We ran r²SCAN on ThAu (space group Cmcm) and found that its transverse speed of sound in a polycrystal is 1.312 km/s and its elastic Debye temperature is 149.0 K.